InGa₃AsSb₃ [R3m], -3% biaxial strain in the (0001) plane by r2SCAN meta-GGA => unit cell dimension a 4.203 angstrom, cell length c 43.25 angstrom, ρ 5.753 g/cc, mean nearest-neighbour distance 2.577 angstrom, smallest first-neighbour distance of arsenic 2.456 angstrom, first-shell As bond distance (max.) 2.538 angstrom
Bi4Te3O4 [Amm2], on the lattice of Bi4Se3O4 by SCAN+rVV10 => D(E) averaged from about 0.4 eV below to about 0.4 eV above E_F 0.111 states/eV per atom
intermetallic Pd₂LiSn [Fm3̄m] by DFT-LDA => D(E) averaged from about 0.2 eV below to about 0.2 eV above E_F 0.405 states/eV per atom, mean Fermi velocity ⟨v_F⟩ 8.557 10⁵ m/s
MgPb₂SnTe₃S [Pm] by r2SCAN+rVV10 => formation enthalpy -0.61 eV/atom
HRhS₂ [Pmn2₁] by r2SCAN+rVV10 => volume per atom 15.7 Å³ per atom
Sr₂LaFe₂RuO₉ [P3̄m1] by SOGGA => D(E) averaged from about 0.4 eV below to about 0.4 eV above E_F 0.350 states/eV per atom, spin polarization ratio near the Fermi energy -26.12 %, largest atomic spin magnetic moment 2.848 μB
intermetallic V₃W₅ [Im3̄m] by optB86b-vdW => volume per atom 14.8 Å³ per atom
intermetallic NiCo₂Al₃ [P4/mmm] by DFT (PBEsol) => formation enthalpy -0.63 eV/atom